Crystal	Space group	System	Functional	Remark	Result
Y₂Mn₃CoPb₄	P-4m2	-	DFT (r2SCAN)	not the ground state	D_calc 8.754 g/cm³; mean nearest-neighbour distance 2.856 Å; average Pb-site bond length (5 nearest neighbors) 2.769 Å
BiAlBr₆	R-3	-	hybrid DFT (HSE06)	-	calculated minimum vertical band gap 3.453 eV; median ħω of optical transitions 5.761 eV
FeIr₂	P-3m1	120° spiral magnetic order	DFT (PBEsol)	doubtful	energy difference E − E(ferromagnetic start) -21.69 meV per Fe atom
Mn₂Rh₃Ge	P6₃/mmc	-	HSE12s	not the ground state	cell volume per atom 15.3 Å3/atom